compound; case; theory; remark; contrib. of named motion to band [%]
β-Si₃N₄(0001) covered with NH₂ (6.0 nm⁻²) and NH (6.0 nm⁻²); band of the Hf-N stretch of NH2 bonded to Hf (one mode per cell) at the reacting site before the step N-Hf(NH2)(NEtMe)2* + NH3 → N-Hf(NH2)2(NEtMe)* + HNEtMe (earlier: Hf(NEtMe)4 binds at N-H and loses NEtMe as HNEtMe, then NH3 replaces the grafted group's NEtMe with NH2, releasing HNEtMe), in-plane cell area of 1.5 nm²; r2SCAN+rVV10; less sure, as it couples to atoms that were held; 64
low-cristobalite SiO₂(101) (single-silanol coverage: 4.9 nm⁻²); "band of the rock of CH3 bonded to N (mixed with the antisymmetric N-C stretch of CH3 bonded to N; bend of OH bonded to Si; the 2nd highest in wavenumber of 3 such; 10 modes per cell) at the reacting site after the step O-SiMe3* + Sn(NMe2)4 → O-Sn(NMe2)3* + SiMe3(NMe2) (earlier: SiMe3(NMe2) binds at O-H and loses NMe2 as HNMe2), in-plane cell area of 1.6 nm²"; r2SCAN+rVV10; the product may have lower forms; 70
H-terminated Si(001)-(2×1); "band of the bend of GeH bonded to B, Ge and two Si (mixed with the Ge-B stretch of BH2 bonded to two Ge; 2 modes per cell) at the reacting site after the step BH3(g) + H* → BH2* + H2(g) (at a surface Ge atom next to Ge), in-plane cell area of 2.4 nm²"; r2SCAN+rVV10; the product may have lower forms; 69
hydroxylated monoclinic HfO2(-111), with 2.3 terminal OH and 2.3 bridging OH per nm²; band of the antisymmetric Hf-O stretch of O bonded to three Hf and Ru (one mode per cell) at the reacting site after the step O-H* + Ru(EtCp)(dmpd) → O-Ru(EtCp)* + Hdmpd (dmpd = 2,4-dimethylpentadienyl), 1.3 nm² cell; r2SCAN+rVV10; "the product may have lower forms; less sure, as it couples to atoms that were held"; 63